Mg2Sc6C (Fm-3m), neutral Mg vacancy, 36-atom cell; DFT (PBEsol) (remark: doubtful: the average over energy may be far from the value at the Fermi level itself, and can even change the other way); density of states within about 0.4 eV of the Fermi level: 1.185 states/eV per atom
Co17NiP9 (No. 8); OFR2; density of states within about 0.4 eV of the Fermi level: 0.774 states/eV per atom; spin polarisation near the Fermi level: -55.71 %; largest spin moment on one atom: 1.038 μB
TaMo3Ge7Si (No. 6), point defect Mn_Mo (next to 9 Ge), 1 in 6; hybrid DFT (HSE06) (remark: doubtful: the cell isn't fully relaxed); density of states within about 0.4 eV of the Fermi level: 0.140 states/eV per atom
V3Ga2N (No. 213), point defect F_N, 1 in 4; hybrid DFT (HSE06); density of states within about 0.4 eV of the Fermi level: 0.391 states/eV per atom
Mg3Hf2TaN6 (No. 12), neutral point defect O_i, 36-atom cell; hybrid DFT (HSE06); density of states within about 0.4 eV of the Fermi level: 0.069 states/eV per atom
Ru4IrNiAl6 (No. 99), neutral point defect v_Ru (site 3 of 4), 48-atom cell; DFT (r2SCAN); density of states within about 0.4 eV of the Fermi level: 0.487 states/eV per atom
MoVSe4 (No. 51); BEEF-vdW; density of states within about 0.4 eV of the Fermi level: 0.611 states/eV per atom
ThIr2Ge2 (P4/nmm); vdW-DF2; density of states within about 0.4 eV of the Fermi level: 0.522 states/eV per atom